Calculations on Pb on Al's site in InAl3As4 (space group P-43m) (an ordered alloy) with DD-RSH-CAM (remark: this method missed its lab check on levels) yield a zero-phonon line energy E_ZPL for capture of a hole by the defect with charge 0 of 1.51 eV, a relaxation energy for hole capture in charge state 0 of 0.21 eV, a ⟨ħω⟩ (h⁺ capture, initial q = 0) of 27 meV, a lower bound on the HR factor for hole capture at charge 0 of 7.7, a ΔEb (classical, nonradiative hole capture, q = 0) of 2.03 eV and an emission maximum assuming radiative hole capture by a center of charge 0 of 1.30 eV.
With DD-RSH-CAM, we obtain for the Rh_{Ge} defect in cristobalite-like GeSe₂ (space group I4̄2d) a 0–0 transition energy for electron capture starting from charge state 0 of 1.75 eV, an E_rel (e⁻ capture at q = 0) of 0.35 eV, a mean energy of the phonons coupled to electron capture by a center of charge 0 of 20 meV, a lower limit on the Huang–Rhys factor for electron capture by a center of charge 0 of 17.9, a classical electron capture barrier ΔEb (initial charge 0) of 1.38 eV and a PL peak position for radiative electron capture by the 0 charge state of 1.39 eV.
Calculations on the K_{Y} defect in YAl₃N₄ (space group Cm) (alloy with an ordered atomic arrangement) with DD-RSH-CAM yield a 0–0 transition energy for electron capture starting from charge state 0 of 2.30 eV, an E_rel (e⁻ capture at q = 0) of 0.88 eV, a mean energy of the phonons coupled to electron capture by a center of charge 0 of 61 meV, a lower limit on the Huang–Rhys factor for electron capture by a center of charge 0 of 14.5, a classical electron capture barrier ΔEb (initial charge 0) of 0.57 eV and a PL peak position for radiative electron capture by the 0 charge state of 1.41 eV.
Calculations on the Mnᵢ defect in antiferroelectric PbZrO₃ with r²SCAN with HSE06 band edges (remark: a lower state may be missing) yield a zero-phonon line energy E_ZPL for capture of a hole by the defect with charge +2 of 2.51 eV, a relaxation energy for hole capture in charge state +2 of 0.57 eV, a ⟨ħω⟩ (h⁺ capture, initial q = +2) of 49 meV, a ΔEb (classical, nonradiative hole capture, q = +2) of 1.65 eV and a PL band width W(300 K) for hole capture by the +2 state of 0.46 eV.
Calculations on the As_{In} defect in ordered In₀.₅Al₀.₅P (space group P4̄m2) with DD-RSH-CAM yield a zero-phonon line energy E_ZPL for capture of a hole by the defect with charge 0 of 1.19 eV, a relaxation energy for hole capture in charge state 0 of 0.22 eV, a ⟨ħω⟩ (h⁺ capture, initial q = 0) of 38 meV, a lower bound on the HR factor for hole capture at charge 0 of 5.7, a ΔEb (classical, nonradiative hole capture, q = 0) of 1.11 eV and an emission maximum assuming radiative hole capture by a center of charge 0 of 0.98 eV.
With HSE06, we obtain for the Rh_{Mg} defect in ordered Mg₀.₇₅Cd₀.₂₅Te (space group P4̄3m) (alloy with an ordered atomic arrangement) a zero-phonon line energy E_ZPL for capture of a hole by the defect with charge -1 of 1.75 eV, a relaxation energy for hole capture in charge state -1 of 0.32 eV, a ⟨ħω⟩ (h⁺ capture, initial q = -1) of 18 meV, a lower bound on the HR factor for hole capture at charge -1 of 17.4, a ΔEb (classical, nonradiative hole capture, q = -1) of 1.62 eV and an emission maximum assuming radiative hole capture by a center of charge -1 of 1.43 eV.
With HSE06, we obtain for the B_{O} defect in cubic La₂O₃ (remark: an unsure finite-size correction) a zero-phonon line energy E_ZPL for capture of a hole by the defect with charge +4 of 2.54 eV, a relaxation energy for hole capture in charge state +4 of 0.72 eV, a ⟨ħω⟩ (h⁺ capture, initial q = +4) of 50 meV, a lower bound on the HR factor for hole capture at charge +4 of 14.5, a ΔEb (classical, nonradiative hole capture, q = +4) of 1.16 eV and an emission maximum assuming radiative hole capture by a center of charge +4 of 1.83 eV.
Calculations on the Ag_{Ga} defect in cubic GaP with DD-RSH-CAM yield a 0–0 transition energy for electron capture starting from charge state -1 of 1.26 eV, an E_rel (e⁻ capture at q = -1) of 0.15 eV, a mean energy of the phonons coupled to electron capture by a center of charge -1 of 31 meV, a lower limit on the Huang–Rhys factor for electron capture by a center of charge -1 of 4.9, a classical electron capture barrier ΔEb (initial charge -1) of 2.02 eV and a PL peak position for radiative electron capture by the -1 charge state of 1.11 eV.
Calculations on the Ca_{B} defect in c-BP with r²SCAN with HSE06 band edges (remark: this method missed its lab check on levels) yield a zero-phonon line energy E_ZPL for capture of a hole by the defect with charge -1 of 1.54 eV, a relaxation energy for hole capture in charge state -1 of 0.15 eV, a ⟨ħω⟩ (h⁺ capture, initial q = -1) of 53 meV, a lower bound on the HR factor for hole capture at charge -1 of 2.7, a ΔEb (classical, nonradiative hole capture, q = -1) of 3.36 eV and a PL band width W(300 K) for hole capture by the -1 state of 0.24 eV.
With r²SCAN with HSE06 band edges, we obtain for the Mn_{In} defect in ordered In₀.₁₂₅Al₀.₈₇₅N (space group Cm) (alloy with an ordered atomic arrangement) (remark: this method missed its lab check on levels) a zero-phonon line energy E_ZPL for capture of a hole by the defect with charge -1 of 2.60 eV, a relaxation energy for hole capture in charge state -1 of 0.69 eV, a ⟨ħω⟩ (h⁺ capture, initial q = -1) of 75 meV, a lower bound on the HR factor for hole capture at charge -1 of 9.3, a ΔEb (classical, nonradiative hole capture, q = -1) of 1.32 eV and a PL band width W(300 K) for hole capture by the -1 state of 0.57 eV.
With HSE06, we obtain for the Taᵢ defect in ordered AlSb₀.₅As₀.₅ (space group P4̄m2) (alloy with an ordered atomic arrangement) (remark: a lower state may be missing; this method missed its lab check on levels) a zero-phonon line energy E_ZPL for capture of a hole by the defect with charge +1 of 0.75 eV, a relaxation energy for hole capture in charge state +1 of 0.15 eV, a ⟨ħω⟩ (h⁺ capture, initial q = +1) of 35 meV, a lower bound on the HR factor for hole capture at charge +1 of 4.2, a ΔEb (classical, nonradiative hole capture, q = +1) of 0.62 eV and an emission maximum assuming radiative hole capture by a center of charge +1 of 0.61 eV.
Calculations on the Coᵢ defect in ordered Mg₀.₅Zn₀.₅O (space group Pmc2₁) (alloy with an ordered atomic arrangement) with HSE06 (remark: a lower state may be missing; this method missed its lab check on levels) yield a zero-phonon line energy E_ZPL for capture of a hole by the defect with charge +1 of 2.84 eV, a relaxation energy for hole capture in charge state +1 of 1.68 eV, a ⟨ħω⟩ (h⁺ capture, initial q = +1) of 41 meV, a lower bound on the HR factor for hole capture at charge +1 of 40.7, a ΔEb (classical, nonradiative hole capture, q = +1) of 0.20 eV and an emission maximum assuming radiative hole capture by a center of charge +1 of 1.16 eV.
With DD-RSH-CAM, we obtain for the La_{Sn} defect in ordered inverse spinel Zn₂SnO₄ (space group P4₁22) (remark: a charge may not be stable; this method missed its lab check on levels) a 0–0 transition energy for electron capture starting from charge state 0 of 2.76 eV, an E_rel (e⁻ capture at q = 0) of 1.20 eV, a mean energy of the phonons coupled to electron capture by a center of charge 0 of 49 meV, a lower limit on the Huang–Rhys factor for electron capture by a center of charge 0 of 24.6, a classical electron capture barrier ΔEb (initial charge 0) of 0.50 eV and a PL peak position for radiative electron capture by the 0 charge state of 1.56 eV.
Calculations on Au on Ta's site in Ta3N5 (space group Cmcm) (on the 8f site with 6 N neighbours at a mean 2.09 Å) with r²SCAN with HSE06 band edges yield a zero-phonon line energy E_ZPL for capture of a hole by the defect with charge -2 of 1.20 eV.
With r²SCAN with HSE06 band edges, we obtain for Mo on Zn's site in Zn4SeS3 (space group P-43m) (an ordered alloy) a 0–0 transition energy for electron capture starting from charge state +2 of 1.85 eV, an E_rel (e⁻ capture at q = +2) of 0.42 eV, a mean energy of the phonons coupled to electron capture by a center of charge +2 of 29 meV, a lower limit on the Huang–Rhys factor for electron capture by a center of charge +2 of 14.6, a classical electron capture barrier ΔEb (initial charge +2) of 1.21 eV and a FWHM at 300 K of the luminescence from electron capture by a centre of charge +2 of 0.37 eV.
Calculations on interstitial Pt in GaAl7N8 (space group Cm) (an ordered alloy) with r²SCAN with HSE06 band edges (remark: a lower state may be missing; not converged with the cell's size) yield a 0–0 transition energy for electron capture starting from charge state +1 of 3.26 eV, an E_rel (e⁻ capture at q = +1) of 1.04 eV and a FWHM at 300 K of the luminescence from electron capture by a centre of charge +1 of 0.65 eV.
With r²SCAN with HSE06 band edges, we obtain for the Bi_{Nb} defect in zeta-Nb₂O₅ a zero-phonon line energy E_ZPL for capture of a hole by the defect with charge -2 of 2.17 eV, a relaxation energy for hole capture in charge state -2 of 0.66 eV, a ⟨ħω⟩ (h⁺ capture, initial q = -2) of 77 meV, a lower bound on the HR factor for hole capture at charge -2 of 8.6, a ΔEb (classical, nonradiative hole capture, q = -2) of 0.87 eV and a PL band width W(300 K) for hole capture by the -2 state of 0.56 eV.
With HSE06, we obtain for the Bi_{Mo} defect in hexagonal MoTe₂ (remark: this method missed its lab check on levels) a 0–0 transition energy for electron capture starting from charge state 0 of 0.66 eV, an E_rel (e⁻ capture at q = 0) of 0.02 eV, a PL peak position for radiative electron capture by the 0 charge state of 0.64 eV and a FWHM at 300 K of the luminescence from electron capture by a centre of charge 0 of 0.07 eV.